First-principles data

We ran r2SCAN on Sc4PdInAl2 (R-3m, rhombohedral) and found that its reflectivity (450 nm) is 42 %, its reflectivity (550 nm) is 50 %, its reflectivity (633 nm) is 50 % and its reflectivity (650 nm) is 50 %. When Zr2Pd2AgAuIn2 (P-4m2, tetragonal) is calculated with r2SCAN, the reflectivity (450 nm) is 39 %, the reflectivity (550 nm) is 40 %, the reflectivity (633 nm) is 44 % and the reflectivity (650 nm) is 46 %. When NbV3Ga2 (C2/m, monoclinic) is calculated with r2SCAN, the reflectivity (450 nm) is 54 %, the reflectivity (550 nm) is 54 %, the reflectivity (633 nm) is 54 % and the reflectivity (650 nm) is 55 %. We ran r2SCAN on Mg2HfRh4Sn (P4/mmm, tetragonal) and found that its reflectivity (450 nm) is 48 %, its reflectivity (550 nm) is 52 %, its reflectivity (633 nm) is 52 % and its reflectivity (650 nm) is 52 %. We ran r2SCAN on Ti3TaMo8 (Immm) and found that its reflectivity (450 nm) is 60 %, its reflectivity (550 nm) is 58 %, its reflectivity (633 nm) is 60 % and its reflectivity (650 nm) is 60 %. We ran r²SCAN+rVV10 on BaSrIrGe (R3m, rhombohedral) and found that its reflectivity (450 nm) is 46 %, its reflectivity (550 nm) is 44 %, its reflectivity (633 nm) is 42 % and its reflectivity (650 nm) is 42 %. We ran r2SCAN on Sc2PdPt (Fm-3m, cubic) and found that its reflectivity (450 nm) is 19 %, its reflectivity (550 nm) is 45 %, its reflectivity (633 nm) is 60 % and its reflectivity (650 nm) is 63 %. We ran r2SCAN on Ca2MgPd3As4 (P-4m2, tetragonal) and found that its reflectivity (450 nm) is 32 %, its reflectivity (550 nm) is 31 %, its reflectivity (633 nm) is 42 % and its reflectivity (650 nm) is 46 %. We ran r²SCAN+rVV10 on ICl5 (iodine pentachloride) (Pm, monoclinic) and found that its reflectivity (450 nm) is 18 %, its reflectivity (550 nm) is 19 %, its reflectivity (633 nm) is 16 % and its reflectivity (650 nm) is 16 %. When Ag6InGa8 (R-3, rhombohedral) is calculated with r2SCAN, the reflectivity (450 nm) is 78 %, the reflectivity (550 nm) is 78 %, the reflectivity (633 nm) is 78 % and the reflectivity (650 nm) is 78 %. We ran r2SCAN on CoZn4 (I4/m, tetragonal) and found that its reflectivity (450 nm) is 64 %, its reflectivity (550 nm) is 60 %, its reflectivity (633 nm) is 61 % and its reflectivity (650 nm) is 61 %. When Zr5Sn3O (P63/mcm) is calculated with r2SCAN, the reflectivity (450 nm) is 47 %, the reflectivity (550 nm) is 47 %, the reflectivity (633 nm) is 50 % and the reflectivity (650 nm) is 49 %. When Pd9Al2Sn (P4/mmm) is calculated with r2SCAN, the reflectivity (450 nm) is 62 %, the reflectivity (550 nm) is 65 %, the reflectivity (633 nm) is 63 % and the reflectivity (650 nm) is 63 %. When ScAgGa4 (Immm) is calculated with r2SCAN, the reflectivity (450 nm) is 65 %, the reflectivity (550 nm) is 66 %, the reflectivity (633 nm) is 64 % and the reflectivity (650 nm) is 65 %. We ran r2SCAN on MgPd2Bi (P4/mmm, tetragonal) and found that its reflectivity (450 nm) is 54 %, its reflectivity (550 nm) is 61 %, its reflectivity (633 nm) is 64 % and its reflectivity (650 nm) is 63 %. When BaRh6SiSb3 (P-6m2) is calculated with r2SCAN, the reflectivity (450 nm) is 53 %, the reflectivity (550 nm) is 52 %, the reflectivity (633 nm) is 52 % and the reflectivity (650 nm) is 52 %. We ran r2SCAN on Cu2Au2Zn3 (R-3m, rhombohedral) and found that its reflectivity (450 nm) is 50 %, its reflectivity (550 nm) is 72 %, its reflectivity (633 nm) is 84 % and its reflectivity (650 nm) is 86 %. When TiNi5Al2 (I4/mmm, tetragonal) is calculated with r2SCAN, the reflectivity (450 nm) is 60 %, the reflectivity (550 nm) is 60 %, the reflectivity (633 nm) is 66 % and the reflectivity (650 nm) is 65 %. We ran r2SCAN on Ru5Ir (Cm) and found that its reflectivity (450 nm) is 73 %, its reflectivity (550 nm) is 70 %, its reflectivity (633 nm) is 67 % and its reflectivity (650 nm) is 66 %. We ran r2SCAN on RhIrZnIn (F-43m, cubic) and found that its reflectivity (450 nm) is 50 %, its reflectivity (550 nm) is 52 %, its reflectivity (633 nm) is 52 % and its reflectivity (650 nm) is 52 %. When K2ZrSnTe4 (P2/m, monoclinic) is calculated with r²SCAN+rVV10, the reflectivity (450 nm) is 28 %, the reflectivity (550 nm) is 30 %, the reflectivity (633 nm) is 27 % and the reflectivity (650 nm) is 28 %. When MgZrAu2Ga2 (P-6m2, hexagonal) is calculated with r2SCAN, the reflectivity (450 nm) is 49 %, the reflectivity (550 nm) is 44 %, the reflectivity (633 nm) is 49 % and the reflectivity (650 nm) is 50 %. When Y6AuTe3Se2 (C2/m, monoclinic) is calculated with r²SCAN+rVV10, the reflectivity (450 nm) is 24 %, the reflectivity (550 nm) is 30 %, the reflectivity (633 nm) is 37 % and the reflectivity (650 nm) is 38 %. When Mg2NiCuGe2 (Ibam, orthorhombic) is calculated with r2SCAN, the reflectivity (450 nm) is 37 %, the reflectivity (550 nm) is 36 %, the reflectivity (633 nm) is 48 % and the reflectivity (650 nm) is 50 %. We ran r2SCAN on SrTaRh2 (P4/mmm, tetragonal) and found that its reflectivity (450 nm) is 48 %, its reflectivity (550 nm) is 48 %, its reflectivity (633 nm) is 46 % and its reflectivity (650 nm) is 46 %. We ran r2SCAN on TiCu8Zn2 (C2/m) and found that its reflectivity (450 nm) is 68 %, its reflectivity (550 nm) is 68 %, its reflectivity (633 nm) is 67 % and its reflectivity (650 nm) is 67 %. When PtCu2Zn3 (P-3m1) is calculated with r2SCAN, the reflectivity (450 nm) is 45 %, the reflectivity (550 nm) is 74 %, the reflectivity (633 nm) is 89 % and the reflectivity (650 nm) is 90 %. When Ta4GaAlB2 (P-6m2) is calculated with r2SCAN, the reflectivity (450 nm) is 42 %, the reflectivity (550 nm) is 45 %, the reflectivity (633 nm) is 47 % and the reflectivity (650 nm) is 47 %. When PtAu3 (R-3m, rhombohedral) is calculated with r2SCAN, the reflectivity (450 nm) is 55 %, the reflectivity (550 nm) is 62 %, the reflectivity (633 nm) is 64 % and the reflectivity (650 nm) is 65 %. When Ca3Ru4Sn4 (I-43m, cubic) is calculated with r2SCAN, the reflectivity (450 nm) is 45 %, the reflectivity (550 nm) is 38 %, the reflectivity (633 nm) is 49 % and the reflectivity (650 nm) is 50 %. When LaPtZn3 (Cmcm, orthorhombic) is calculated with r2SCAN, the reflectivity (450 nm) is 53 %, the reflectivity (550 nm) is 61 %, the reflectivity (633 nm) is 64 % and the reflectivity (650 nm) is 63 %. When SrIrGa (P-6m2) is calculated with r2SCAN, the reflectivity (450 nm) is 54 %, the reflectivity (550 nm) is 54 %, the reflectivity (633 nm) is 53 % and the reflectivity (650 nm) is 53 %.